Q: What does r2SCAN meta-GGA give for Mg2ScNbO6 [R3]?
A: The shear modulus is 89 GPa and the E-modulus is 228 GPa.

Q: What does r2SCAN meta-GGA give for NaMnP [R-3m]?
A: The shear modulus is 32 GPa and the E-modulus is 76 GPa.

Q: What does r2SCAN meta-GGA give for Si4C2ON2 [Pnma]?
A: The shear modulus is 113 GPa and the E-modulus is 261 GPa.

Q: What does r²SCAN+U give for Mg2VO3 [Cm]?
A: The shear modulus is 125 GPa and the E-modulus is 301 GPa.

Q: What does r²SCAN+rVV10 give for Nb3V3S8 [Pmm2]?
A: The shear modulus is 78 GPa and the E-modulus is 186 GPa.

Q: What does r2SCAN meta-GGA give for KCO3 [P21212]?
A: The shear modulus is 7 GPa and the E-modulus is 20 GPa.

Task: estimate the r2SCAN meta-GGA result for ZrNH [P-62m].
Answer: shear modulus 160 GPa and E-modulus 391 GPa

Q: What does r2SCAN meta-GGA give for ScPtZn2 [P4/mmm]?
A: The shear modulus is 45.7 GPa and the E-modulus is 122 GPa.